Compound; Case; Functional; Remark; Binding energy, positive = bound, referenced to 2 separate H interstitial atoms 5.5 Å into the amorphous InGa3Zn2O8, at EF = EV(a-InGa3Zn2O8) [eV]; Eb (positive = bound) vs. 2 isolated interstitial H atoms 5.5 Å into a-InGa3Zn2O8, EF at midgap of a-InGa3Zn2O8 [eV]; Eb (positive = bound) vs. 2 isolated interstitial H atoms 5.5 Å into a-InGa3Zn2O8, EF at the CBM of a-InGa3Zn2O8 [eV]
O vacancy decorated with 2 H atoms near the amorphous Al2O3/amorphous InGa3Zn2O8 interface; depth in a-InGa3Zn2O8 = 4.9 Å, relative to interface 1; r2SCAN; "one site in one model; a lower structure may be missing; the passivant doesn't stay bonded at the defect; a nearby site is lower; a lower state of another sort isn't counted; includes a wider rearrangement of the stack; an unsure charge correction; not checked against measurements"; -0.44; -0.44; -0.44